Simulation summary

At the DFT (PBEsol) level, a (20-21)-oriented Rh₃Sn₂B surface in P6/mmm shows a surface energy of 1.57 J/m². At the r2SCAN+rVV10 level, Cd₂SbI in I-42d shows a formation energy of -0.27 eV per atom. At the r2SCAN meta-GGA level, UZr₃C₄ in I4/mmm shows a volume of 13.7 Å³ per atom. At the r2SCAN+rVV10 level, CaAl2Se4 in P-3m1 shows a formation energy of -1.31 eV per atom. At the r2SCAN meta-GGA level, CaY₂Ir₂GeSi₂ in Cmcm shows a net magnetic moment of 0.00 μB per atom. According to r2SCAN+rVV10, Cs₈Rb₂AgCu₄Nb₄AsTe₂₀ in C2 has a formation energy of -0.74 eV per atom. At the r2SCAN meta-GGA level, Sc₂Si₂O₇ in P4₃2₁2 shows a bulk modulus of 182 GPa. At the r2SCAN meta-GGA level, La2Mn3O9 in C2/m shows a bulk modulus of 196 GPa. At the r2SCAN meta-GGA level, Ti7Al3B20 in Pmmm shows a density of 4.14 g/cm³, an energy above competing phases of 32 meV/atom, a cohesive energy of 6.35 eV/atom and a states at Fermi level of 0.19 per eV per atom. According to r2SCAN+D3, Nb₆C₃P₂SI in R3m has a volume of 15.1 Å³ per atom. At the r2SCAN meta-GGA level, a (112)-oriented NbCoP surface in Pnma shows a work function of 4.41 eV. According to r2SCAN meta-GGA, Ni₅BeGa₂B₂ in P4/mbm has a shear modulus of 62 GPa and a Young's modulus of 168 GPa. At the r2SCAN meta-GGA level, the (101) surface of Eu4WO7 in P21 shows a surface energy of 0.94 J/m². At the r2SCAN meta-GGA level, Cu₃GaAl₈O₁₅ in P1 shows a formation energy of -2.70 eV per atom. According to the study of doping limits (r2SCAN+rVV10, against HSE06's band edges), Cs₃Na₂SnP₃ in Cmce has a n-type doping limit below the conduction-band bottom of -0.03 eV and a p-type doping limit above the valence-band top of 0.05 eV. According to r2SCAN meta-GGA, Ru₅Si in P-62m has a net magnetic moment of 0.00 μB per atom.